Computed values

## Ga1 In2 Mg6 (10-10) surface [P-62m], 13.9 Å thick film
DFT (LDA) results
work function Φ: 4.2 eV

## As2 Cu2 La1 Sr1 (11-20) surface [P-3m1], 8.3 Å thick film
r2SCAN+SOC results
work function Φ: 3.0 eV

## CaCO3-IIIb, V_Ca (q = 0) (8-fold site), supercell size: 40 atoms, reference: pure elements
MACE-MPA-0 (machine-learned potential) results
E_form: 8.5 eV

## Fe1 Ni1 Zn2 (110) surface [P4/mmm], 7.4 Å thick film
DFT-PBEsol results
work function Φ: 4.5 eV

## In1 Mg1 Sc2 [Pmmm]
PET-OMat-S (machine-learned potential) results
bulk modulus B0: 57 GPa

## Rh3 Sc1 Si7 [R-3c], Ga_Si (9-fold site), 1 out of 28
DFT-PBEsol results
mean density of states in a window of roughly ±0.4 eV centred on EF: 0.129 states/eV per atom

## Cd1 Hg2 Se1 Te2 [Imm2], V_Te (q = 0) (next to 2 Cd and 2 Hg), supercell size: 30 atoms, reference: pure elements
DFT-HSE06 results
remark: doubtful: it includes the strain energy of another functional's geometry
E_form: 2.0 eV

## Al1 Ga2 N1 P2 [P3m1], Zn_Al (next to 4 P), 1 out of 6
SCAN results
calculated gap between the highest occupied and lowest unoccupied levels: 0.000 eV

## In4 Ir1 Rh2, (10-11) film, slab thickness of about 8 Å, indexed in the ordered cell, In atoms nearest the surface replaced with Pb
MS-B86bl results
work function Φ: 4.1 eV

## Ag7Cu [Fm-3m]
optB88-vdW results
mean density of states in a window of roughly ±0.4 eV centred on EF: 0.265 states/eV per atom

## Hf1 Pt2 S8 Sn1 [P1], Cu_i (q = 0), supercell size: 24 atoms, reference: pure elements
HSE06+D3(BJ) results
remark: doubtful: it includes the strain energy of another functional's geometry
E_form: 0.4 eV

## In1 Mn1 Sc1 Se3 [Cmcm]
DFT-PBEsol results
remark: not the ground state
heat of formation: -0.9 eV atom⁻¹

## Sc2RhGa8 [Cmmm], Ta substituting for Sc, 1 in 6
DFT-HSE06 results
remark: doubtful: it includes the strain energy of another functional's geometry
energy of substitution: 1.9 eV

## Sc3Cu4Sn2 [P31m], neutral Cu vacancy (6-fold site), 27-atom cell
DFT-r2SCAN results
average outward displacement of the defect's nearest neighbors: -0.033 Å
maximum host-atom displacement Δr_max: 0.126 Å

## Br4 Cl2 Se1 Tl2 (101) surface [I4/m], 17.4 Å thick film
DFT-HSE06 results
calculated band gap Eg: 2.6 eV

## Cs1 F1 H2 Na2 [Immm], V_Na (q = 0), supercell size: 30 atoms, reference: pure elements
SevenNet-0 (machine-learned potential) results
remark: doubtful: it relaxed to a cell whose proportions differ from the given one's by over 8%
E_form: 1.6 eV